Computed values

With r2SCAN+rVV10, we obtain for an F atom (bonded to Ti of the surface) of reacted TaF5 (split into F4Ta (on Si and Ti) and F (on Ti)) on bare (001) surface of C54-TiSi2 (adsorbed at a surface density of 0.64 × 10¹⁴ per cm²) (remark: the thin slab distorts; the surface is metastable, as it has a lower form; other products may be lower) a bond length F-Ti (to the surface) of 1.79 Å and a height above the adsorbate-free surface's top heavy atom of 1.9 Å.